Computed values

Ag2CuAu2 [I4mm, No. 107] was studied in DFT-r2SCAN, where its ρ equals 13.78 g cm⁻³, its mean nearest-neighbor separation equals 2.752 Å, its length of lattice vector a equals 2.862 Å, its unit-cell edge length c equals 19.81 Å and its mean distance between the Au site and its first-shell neighbors equals 2.975 Å. Within DFT-PBEsol, beta-cristobalite SiO2 [I-42d, No. 122] (+6.75% shear, axes [100] and [001]) (remark: doubtful) is found to have a harmonic mean of the directional hole effective masses of 2.283 m_e. Zr2IrRu3 [R-3m, No. 166] (-0.75% (0001) biaxial strain) was studied in WC, where its calculated band gap equals 0.00 eV. Within r2SCAN+rVV10, Sn2Zn2TeSSe2 [P3m1, No. 156] (under an applied pressure of 2 GPa) is found to have a volumetric change of -5.958 %. alpha-Ga2O3 [R-3c, No. 167] (-1.2% (10-10) biaxial strain) was studied in DFT-HSE06 (remark: doubtful), where its harmonic mean of the directional hole effective masses equals 1.289 m_e. Ta5Zn3 [I4/mcm, No. 140] was studied in PET-MAD-S 1.6 (machine-learned potential), where its Hill shear modulus equals 71.71 GPa, its Hill-averaged Young's modulus equals 188.1 GPa, its elastic modulus C11 equals 280.1 GPa, its elastic modulus C12 equals 117.5 GPa, its elastic modulus C13 equals 103.5 GPa and its elastic modulus C33 equals 289.1 GPa. Within MACE-MPA-0 (machine-learned potential), In2AlPAs2 [Pm] (+2% uniaxial strain along [001]) is found to have a strain energy per atom of 3.218 meV atom⁻¹ and an axial stress under uniaxial loading (tensile positive) of 1.952 GPa. CaAgSn2 [P4/nmm] was studied in DFT-HSE06, where its bulk modulus B equals 46 GPa. Hf5TiRh8In2 [P2/m, No. 10] was studied in DFT-r2SCAN, where its length of lattice vector a equals 7.950 Å, its length of lattice vector b equals 4.509 Å, its unit-cell edge length c equals 8.053 Å, its ρ equals 12.29 g cm⁻³, its mean nearest-neighbor separation equals 2.678 Å and its angle between the a and c axes of the conventional cell equals 111.1 deg. Ba2FeCu3Ga10 [Cm, No. 8] (under an applied pressure of 10 GPa) was studied in DFT-r2SCAN, where its length of lattice vector a equals 10.45 Å, its length of lattice vector b equals 6.903 Å, its unit-cell edge length c equals 7.959 Å, its ρ equals 7.610 g cm⁻³, its mean nearest-neighbor separation equals 2.451 Å and its smallest first-neighbour distance of copper equals 2.297 Å. Within DFT-PBEsol, YMn2C2 [I4/mmm, No. 139] (ferromagnetic order) is found to have a density of states within about 0.4 eV of the Fermi energy of 0.798 states/eV per atom, a spin polarization near the Fermi level of -3.79 % and a maximum site-projected spin moment of 0.593 Bohr magnetons. TiFeCoAl [F-43m] was studied in DFT-r2SCAN, where its Hill shear modulus equals 148.5 GPa, its Hill-averaged Young's modulus equals 359.4 GPa, its elastic modulus C11 equals 405.6 GPa, its elastic modulus C12 equals 107.4 GPa and its elastic modulus C44 equals 148.1 GPa. NbPt2Se3Te3 [P3m1, No. 156] was studied in rev-vdW-DF2, where its volume equals 23.9 Å3/atom. Within HSE12s, Sc2Se3 [Fddd, No. 70] (-1.5% [001] uniaxial strain) is found to have a calculated min. direct gap of 1.465 eV. In the lab, unstrained Sc2Se3 (Fddd) shows a band gap of 2.13 eV. Ta2MoS4Se2 [P-6m2, No. 187] (-3% (0001) biaxial strain) was studied in DFT-HSE06, where its calculated band gap equals 0.00 eV. SnBr2 [Pnma, No. 62] (+3% [001] uniaxial strain) was studied in r2SCAN+rVV10, where its longest Sn–neighbour distance in the first coordination sphere equals 3.684 Å and its mean lateral strain ε_lat equals -1.040 %. SrMgPd2Hg [I-4m2, No. 119] was studied in DFT-PBEsol, where its bulk modulus B equals 70 GPa. Mn3Co5Ni2 [P3m1] was studied in DFT-r2SCAN (remark: doubtful), where its density of states within about 0.2 eV of the Fermi energy equals 0.848 states/eV per atom and its maximum site-projected spin moment equals 3.297 Bohr magnetons. SnZnTe2 [P6_3mc, No. 186] was studied in DFT-HSE06, where its calculated min. direct gap equals 0.819 eV and its harmonic mean of the directional hole effective masses equals 0.262 m_e. Within v2-sregTM, Nb2Co3Al3 [P4mm, No. 99] is found to have a density of states within about 0.2 eV of the Fermi energy of 0.708 states/eV per atom. wurtzite-stannite MgCu2SiSe4 (+1% strain along the [010] axis, no transverse cell relaxation) was studied in DFT-HSE06, where its calculated band gap equals 2.11 eV. Ca4Co3Ir3Pb2 [R-3m, No. 166] (+2% (0001) biaxial strain) was studied in DFT-r2SCAN, where its length of lattice vector a equals 5.601 Å, its unit-cell edge length c equals 26.75 Å, its ρ equals 9.102 g cm⁻³, its mean nearest-neighbor separation equals 2.854 Å, its smallest first-neighbour distance of calcium equals 3.016 Å and its longest Ca–neighbour distance in the first coordination sphere equals 3.588 Å. Within DFT-PBEsol, B2NP [Pmn2_1, No. 31] is found to have a frequency of the lowest Γ-point optical mode (negative values denote imaginary frequencies) of 205.6 cm^-1. Tl2VSCl5 [I4mm, No. 107] (constrained to the Tl2TaSCl5 lattice) was studied in DFT (LDA), where its calculated band gap equals 0.73 eV.